With r2SCAN meta-GGA, we obtain for a (0001) film of MoRu₂ (thickness ≈ 13 Å, Fe substituted for the outermost Ru) a net magnetization of 0.96 Bohr magnetons per atom.
With HSE06 hybrid DFT, we obtain for the tetragonal BaCuAs(1 1 0) surface [I4₁md] (6.2-Å-thick slab) an E_surf of 0.54 J/m².
With vdW-DF2, we obtain for the neutral Pb vacancy (V_{Pb}) in triclinic PbSnS₂ [P1̄] (32-atom supercell, referenced to the pure elements) (remark: doubtful: it includes the strain energy of another functional's geometry) an E_form of 1.69 eV.
With DFT (PBEsol), we obtain for substitutional I on the S site (I_{S}) in hexagonal CuCNS [P6₃mc] (1 out of 8) a net spin magnetisation per cell of 1 μ_B and a largest local spin magnetic moment μ_spin of 0.353 μ_B.